bare Cu(111) surface, surface Cu atom (bonded to 9 Cu, and to 2 C of the adsorbate; 0.1 Å above the adsorbate-free surface's top heavy atom) beside reacted MgCp2 (split into C5H5Mg (on Cu) and C5H5 (on Cu)), adsorbed at a surface density of 1.14 × 10¹⁴ per cm² / RPBE ΔSCF on r2SCAN+rVV10 geometries (remark: its lab check passed, but had no case like this; other products may be lower) / binding energy Eb of the copper 2p3/2 level with respect to the Fermi energy after calibration to one experimental line 932.75 eV / XPS chemical shift of Cu 2p3/2 from the substrate component -0.06 eV